Na2CdBr2Cl2 (Cmmm, orthorhombic)
functional: DFT-PBEsol
mean distance from Cl to its 4 nearest neighbours: 2.765 Å

Ti4IrCu (P4/mmm), (110) surface, 4.2 Å film
functional: DFT (LDA)
work function: 3.78 eV

(0 1 0)-oriented VCr5 surface (Cmmm, orthorhombic), thickness t = 18.0 Å
functional: DFT-r2SCAN
density of states within about 0.2 eV of the Fermi level: 0.650 states/eV per atom

Pt5Se6Te4 (P3m1, trigonal), P substituting for Se (site 4 of 6), 1 out of 18
functional: r2SCAN+D3(BJ)-ATM
remark: doubtful: it includes the strain energy of another functional's geometry
substitution energy: 0.10 eV

(1 0 0)-oriented Ag5Se2S surface (Imm2, orthorhombic), thickness t = 6.6 Å
functional: DFT-HSE06
density of states within about 0.2 eV of the Fermi level: 0.249 states/eV per atom

Ti5V3N2 (I4/mmm, tetragonal)
functional: WC
remark: doubtful: it includes the strain energy of another functional's geometry
energy of formation: -0.81 eV/atom

CdZn7S6Se2 (P3m1, trigonal), neutral antisite S on the Se sublattice (site 2 of 2), 48-atom supercell
functional: DFT-HSE06
calculated widest gap near the Fermi level: 2.480 eV
calculated gap between filled and empty levels: 2.480 eV

BeCu2Cl4 (I-42m, tetragonal), neutral native Cu interstitial, 35-atom supercell
functional: CAM-B3LYP
calculated gap between filled and empty levels: 3.880 eV
net spin moment of the cell: 1 μB
largest spin moment on one atom: 0.140 μB

copper aluminum telluride (CuAlTe2) (P3m1, trigonal)
functional: DFT-r2SCAN
volume: 27.6 Å³/atom

ZrBrCl (P2_1/m, monoclinic)
functional: PET-OMat-S+D3(BJ) (machine-learned potential)
remark: without LO-TO splitting
top optical phonon: 320 cm-1

(11-20)-oriented Na3LaCl6 surface (R-3, rhombohedral), thickness t = 3.5 Å
functional: DFT-r2SCAN
calculated smallest direct gap: 4.918 eV

NiCu2Al4 (I4/mmm), neutral Cu vacancy, 28-atom cell
functional: AM05
density of states within about 0.4 eV of the Fermi level: 0.267 states/eV per atom

(10-11)-oriented Na2ThAs2 surface (P-3m1, trigonal), thickness t = 6.9 Å
functional: r2SCAN+SOC
remark: doubtful: it includes the strain energy of another functional's geometry
surface energy: 1.20 J/m2

(1 1 0)-oriented Y2CuGa surface (P4/mmm, tetragonal), thickness t = 4.9 Å
functional: DFT-r2SCAN
surface energy: 1.14 J/m2

VSe (Cmcm)
functional: PBEsol+DMFT
largest lasting moment of a d shell in the paramagnet: 2.898 μB
largest instantaneous moment of a d shell: 3.047 μB

Ge2Mg2S3Te (Cm, monoclinic)
functional: DFT-r2SCAN
onset of strong absorption (10 per μm): 2.007 eV
reflectance at 589 nm: 42.02 %
refractive index at 589 nm: 4.560
extinction coefficient at 589 nm: 0.740
refractive index at 193 nm: 1.775
extinction coefficient at 193 nm: 1.976